DFT (PBE) predicts that cubic perovskite PbKCl₃ has a bulk modulus of 22 GPa.
PET-MAD-S 1.6 (machine-learned potential) predicts that VSr₂InO₆ (space group P4/mmm) has a bulk modulus of 151 GPa.
MACE-MPA-0 (machine-learned potential) gives ordered AlP₀.₂₅As₀.₂₅Sb₀.₅ (space group I4̄) a bulk modulus of 66 GPa.
DFT (PBE) predicts that ordered Ta₀.₅Nb₀.₅Ru (space group P4/mmm) has a bulk modulus of 235 GPa.
EAM (force field) predicts that MoTaW2 (space group P4/mmm) has a bulk modulus of 265 GPa.
DFT (r2SCAN) gives EuBi3 (space group P4/mmm) a bulk modulus of 49 GPa.
In experiments on SrTiO3 (Pm-3m), the bulk modulus is 174 GPa. rigid-ion Morse (force field) gives cubic SrTiO3 (space group Pm-3m) a bulk modulus of 169 GPa.
SevenNet-l3i5 (machine-learned potential) gives Al₃VN (space group Pm3̄m) a bulk modulus of 94 GPa.
PET-OMat-S (machine-learned potential) predicts that TlInPAs (space group Pmm2) has a bulk modulus of 46 GPa.
GFN1-xTB (tight binding) predicts that Al₄NAs₃ (space group Pmm2) has a bulk modulus of 69 GPa.
DFT (r2SCAN) gives Si3C (space group P-4m2) a bulk modulus of 133 GPa.
r²SCAN+rVV10 predicts that ordered In₀.₇₅Ga₀.₂₅P (space group P4̄3m) (lattice fixed to that of In₃GaAs₄) has a bulk modulus of 46 GPa.